Pd3Sn in I4/mmm, on the lattice of Ni3Sn by optB88-vdW -> D(E) averaged from about 0.2 eV below to about 0.2 eV above EF 0.274 states/eV per atom, Fermi velocity averaged over the Fermi surface 9.410 10⁵ m/s
trigonal CHf2 in P-3m1, no. 164, using the Ta2C cell parameters by r2SCAN -> D(E) averaged from about 0.2 eV below to about 0.2 eV above EF 0.486 states/eV per atom, Fermi velocity averaged over the Fermi surface 3.890 10⁵ m/s
Au4CuGaAs in P4/mmm by HSE06 (remark: doubtful: it relaxed to a cell whose proportions differ from the given one's by over 8%) -> D(E) averaged from about 0.2 eV below to about 0.2 eV above EF 0.267 states/eV per atom
W3Rh5 in Amm2, at 3 GPa by PBEsol -> D(E) averaged from about 0.2 eV below to about 0.2 eV above EF 0.779 states/eV per atom
rhombohedral AlCHf2 in R-3m, no. 166 by PBEsol -> D(E) averaged from about 0.2 eV below to about 0.2 eV above EF 0.289 states/eV per atom, Fermi velocity averaged over the Fermi surface 5.455 10⁵ m/s, Hill shear modulus 95.26 GPa, Young's modulus E in the Hill approximation 232.6 GPa, single-crystal elastic constant C11 300.9 GPa, single-crystal elastic constant C12 59.03 GPa
rhombohedral CGaHf2 in R3m, no. 160 by r2SCAN -> D(E) averaged from about 0.2 eV below to about 0.2 eV above EF 0.241 states/eV per atom, Fermi velocity averaged over the Fermi surface 6.427 10⁵ m/s, Drude plasma energy ħω_p averaged over directions 4.157 eV, unscreened plasma energy in the basal plane 4.950 eV, Drude plasma energy ħω_p along the c axis 1.685 eV, direction-averaged ρλ 20.37 10⁻¹⁶ Ω m²
monoclinic Al3CuY2 in Cm, no. 8 by HSE12s -> D(E) averaged from about 0.2 eV below to about 0.2 eV above EF 0.561 states/eV per atom
orthorhombic AlAsBiIn in Pmmn, no. 59, using the InAlAsSb cell parameters by HSE06 -> D(E) averaged from about 0.2 eV below to about 0.2 eV above EF 0.299 states/eV per atom
rhombohedral AgAu2Zn4 in R-3m, no. 166, using the Au2CuZn4 cell parameters by r2SCAN+SOC -> D(E) averaged from about 0.2 eV below to about 0.2 eV above EF 0.243 states/eV per atom
cubic GaO in F-43m, no. 216 by HSE06 -> D(E) averaged from about 0.2 eV below to about 0.2 eV above EF 0.292 states/eV per atom, Fermi velocity averaged over the Fermi surface 7.665 10⁵ m/s
CdCuZn2 in P4/mmm by HLE17 -> D(E) averaged from about 0.2 eV below to about 0.2 eV above EF 0.252 states/eV per atom
rhombohedral BaPdSrZn in R3m, no. 160 by HSEsol -> D(E) averaged from about 0.2 eV below to about 0.2 eV above EF 0.555 states/eV per atom
orthorhombic CuSi in Immm, no. 71 by r2SCAN -> D(E) averaged from about 0.2 eV below to about 0.2 eV above EF 0.242 states/eV per atom, Fermi velocity averaged over the Fermi surface 8.616 10⁵ m/s
tetragonal AlInNi2Pt2Ti2 in P-4m2, no. 115, uniaxial strain ∥ [001]: +1% by HSE06 -> D(E) averaged from about 0.2 eV below to about 0.2 eV above EF 0.514 states/eV per atom, energy difference ΔE with respect to the unstrained lattice 0.356 meV per atom, axial stress under uniaxial loading (tensile positive) 0.858 GPa
orthorhombic PdPtRhY in Pmmm, no. 47, using the ScRhPtPd cell parameters by WC -> D(E) averaged from about 0.2 eV below to about 0.2 eV above EF 0.960 states/eV per atom, Fermi velocity averaged over the Fermi surface 3.716 10⁵ m/s
tetragonal ordered MnIn0.5Ga0.5 in P4/mmm, no. 123 by WC -> D(E) averaged from about 0.2 eV below to about 0.2 eV above EF 0.447 states/eV per atom, Fermi velocity averaged over the Fermi surface 4.204 10⁵ m/s, spin polarisation near the Fermi level -22.14 %, largest local magnetic moment (spin contribution) 2.470 μB
trigonal S2Se4Ti3 in P-3m1, no. 164 by LDA -> D(E) averaged from about 0.2 eV below to about 0.2 eV above EF 0.318 states/eV per atom
Ba3CaAu in Pm-3m by PBEsol -> D(E) averaged from about 0.2 eV below to about 0.2 eV above EF 0.821 states/eV per atom, Hill shear modulus 9.27 GPa, Young's modulus E in the Hill approximation 23.75 GPa, single-crystal elastic constant C11 34.10 GPa, single-crystal elastic constant C12 10.07 GPa, single-crystal elastic constant C44 7.79 GPa
tetragonal Mn2ScSi2 in I4/mmm, no. 139, using the ErMn2Si2 cell parameters by MVS -> D(E) averaged from about 0.2 eV below to about 0.2 eV above EF 0.712 states/eV per atom, spin polarisation near the Fermi level -4.28 %, largest local magnetic moment (spin contribution) 2.875 μB
trigonal HfMoTe6Zr in P3m1, no. 156 by LDA (VWN) -> D(E) averaged from about 0.2 eV below to about 0.2 eV above EF 0.436 states/eV per atom
trigonal Se6SnTaTi in P3m1, no. 156 by r2SCAN+D3(BJ) -> D(E) averaged from about 0.2 eV below to about 0.2 eV above EF 0.328 states/eV per atom
tetragonal RuY3Zn2 in P4/mmm, no. 123 by PBEsol -> D(E) averaged from about 0.2 eV below to about 0.2 eV above EF 0.807 states/eV per atom
cubic N4NbTi3 in Pm-3m, no. 221 by HSE06 -> D(E) averaged from about 0.2 eV below to about 0.2 eV above EF 0.314 states/eV per atom
tetragonal AlBNbTi2 in P4/mmm, no. 123, using the HfTi2AlB cell parameters by r2SCAN -> D(E) averaged from about 0.2 eV below to about 0.2 eV above EF 0.622 states/eV per atom